First-principles data

At the HISS level, a Sc dopant on a Si site paired with interstitial C in 4H-SiC in P63mc (quasi-cubic Si site, spin moment 0 μB in charge state -1 and 1 μB in charge state -2) (remark: such values missed their lab check) shows a luminescence band width at 0 K for capture of a hole by the defect with charge -2 of 0.45 eV.